First-principles data

When a neutral magnesium vacancy (next to 3 In, 1 Ir, 4 Mg and 3 Pd) in Mg<sub>4</sub>IrPdIn<sub>2</sub> in P-6m2, no. 187 (32-atom cell, chemical potentials of the pure elements) is calculated with r²SCAN, the formation energy E<sub>f</sub> is 0.76 eV.

We ran HSE06 on a neutral Ti vacancy (6-fold site) in Ti6AuAs2 in P31m (27-atom cell, from the pure elements) (remark: doubtful: it includes the strain energy of another functional's geometry) and found that its formation energy E<sub>f</sub> is 1.88 eV.

When Sn<sub>2</sub>MnTe<sub>4</sub> in C2/m, no. 12 is calculated with PBEsol, the lattice parameter a is 15.05 Å, the b-axis lattice constant is 4.066 Å, the c-axis lattice parameter is 7.347 Å, the ρ is 6.592 g/cc, the avg. NN distance r<sub>NN</sub> is 2.810 Å and the conventional unit cell angle β is 115.9 degrees.

We ran r²SCAN on ordered Ba<sub>0.5</sub>Sr<sub>0.5</sub>Nb<sub>2</sub>O<sub>6</sub> in P2/m, no. 10 and found that its atomic volume is 13.6 Å^3/atom.

When Y<sub>3</sub>PdAl<sub>5</sub> in P-62m, no. 189 is calculated with PBEsol, the bulk modulus B is 90 GPa.

We ran HSE06 on a (010)-oriented NbCrTe<sub>5</sub> surface in P2<sub>1</sub>/m, no. 11 (d<sub>slab</sub> = 5.7 Å) (remark: doubtful: it includes the strain energy of another functional's geometry) and found that its surface energy σ is 0.54 J/m².

When antimony replacing silicon in Sc<sub>5</sub>Si<sub>2</sub>Bi in Fmmm, no. 69 (1/8 substitution) is calculated with r2SCAN+SOC, the substitution energy E<sub>sub</sub> is -0.13 eV.

We ran r2SCAN+rVV10 on a sheet of ZrWMoS6 in Cm (2 layers) and found that its E<sub>vac</sub> − E<sub>VBM</sub> is 6.21 eV.

When TaNbO<sub>5</sub> in Pmc2<sub>1</sub>, no. 26 is calculated with r²SCAN, the formation energy is -2.93 eV atom⁻¹.

We ran PBEsol+D3 on a neutral P vacancy (site 2 of 2) in In8N3P2As3 in Pm (32-atom cell, from the pure elements) (remark: doubtful: it includes the strain energy of another functional's geometry) and found that its formation energy E<sub>f</sub> is 1.33 eV.

When a neutral silicon vacancy (site 3 of 4) in ordered W<sub>0.75</sub>Mo<sub>0.25</sub>Si<sub>2</sub> in P4/mmm, no. 123 (48-atom cell, chemical potentials of the pure elements) is calculated with r²SCAN, the formation energy E<sub>f</sub> is 2.58 eV.

We ran LDA on a (010)-oriented Sc<sub>3</sub>PTe surface in P2<sub>1</sub>/m, no. 11 (d<sub>slab</sub> = 7.8 Å) and found that its E<sub>vac</sub> − E<sub>F</sub> is 3.63 eV.

When Ta substituting for Ti in TiFe4In in F-43m (1 in 4) is calculated with PBEsol (remark: doubtful), the substitution energy E<sub>sub</sub> is 0.44 eV.

When a thin (100)-oriented layer of Mn<sub>2</sub>Hg<sub>5</sub> (ca. 10 Å thick, outermost mercury exchanged for gold) is calculated with r²SCAN, the magnetic moment is 1.18 Bohr magnetons per atom.

When neutral tellurium on the selenium site in ordered Sn<sub>0.5</sub>Ge<sub>0.5</sub>Se<sub>0.5</sub>Te<sub>0.5</sub> in R3m, no. 160 (28-atom cell, chemical potentials of the pure elements) is calculated with PBEsol, the formation energy E<sub>f</sub> is 0.40 eV.

When copper replacing chromium in CrSnO<sub>2</sub> in P6<sub>3</sub>/mmc, no. 194 (1/8 substitution) is calculated with PBEsol+U (remark: doubtful: the run may have ended in a false, metastable or unconverged electronic or spin state), the electronic density of states near the Fermi level (within about 0.4 eV) is 0.208 states/eV per atom, the spin polarisation of the electronic states near the Fermi level is -1.20 % and the total spin magnetic moment of the cell is 20.94 Bohr magnetons.

When As substituting for S in KScS2 in R-3m (1 in 14) is calculated with vdW-DF, the total spin magnetic moment of the cell is 0.993 Bohr magnetons and the maximum atom-resolved spin moment is 0.507 Bohr magnetons.

We ran r²SCAN on FeAgO4 in I41/a and found that its atomic volume is 11.6 Å^3/atom.

When a (110) film of La3AuZn2 (about 8 Å thick) is calculated with HSE12s+SOC, the E<sub>vac</sub> − E<sub>F</sub> is 3.13 eV.

When mercury replacing aluminum in In<sub>3</sub>Ga<sub>2</sub>Al<sub>2</sub>As<sub>7</sub> in I-4m2, no. 119 (1/4 substitution) is calculated with PBEsol, the calculated energy gap between occupied and unoccupied states is 0.000 eV.

When Ru<sub>3</sub>Ni<sub>3</sub>GeSi<sub>2</sub> in P-62m, no. 189 is calculated with r²SCAN, the formation energy is -0.44 eV atom⁻¹.

When a (010)-oriented Li<sub>2</sub>CaBr<sub>4</sub> surface in C2/m, no. 12 (d<sub>slab</sub> = 8.5 Å) is calculated with HSE06, the avg. NN distance r<sub>NN</sub> is 2.502 Å, the film thickness t from the outermost nuclear positions is 7.131 Å and the shortest interatomic distance is 2.352 Å.

When antimony replacing germanium (8-fold site) in Ca<sub>5</sub>Ge<sub>3</sub> in I4/mcm, no. 140 (1/12 substitution) is calculated with PET-MAD-S 1.6 (machine-learned potential), the substitution energy E<sub>sub</sub> is -1.53 eV.

We ran r²SCAN on mercury replacing aluminum in Ca<sub>2</sub>AlGeP in P2<sub>1</sub>/m, no. 11 (Hg doping level: 12.5%) and found that its lattice parameter a is 6.707 Å, its b-axis lattice constant is 4.200 Å, its c-axis lattice parameter is 8.560 Å, its average distance from the dopant site to its 4 nearest neighbors is 2.735 Å and its ΔV/V (per-atom volumes) is 1.175 %.